Calculated properties

- (101)-oriented alpha-cristobalite SiO2 with 4.9 Q3 Si-OH surface sites per nm², band of the O-H stretch of OH bonded to Si (one mode per cell) at the reacting site before the step Hf-O-H* + ZrCl4 → Hf-O-ZrCl3* + HCl (earlier: HfCl4 binds at O-H and loses Cl as HCl, then H2O replaces the grafted group's Cl with OH, releasing HCl (three times)), 1.6 nm² cell: rev-vdW-DF2 (remark: such values missed their lab check in r2SCAN+rVV10) harmonic vibrational frequency 3654 1/cm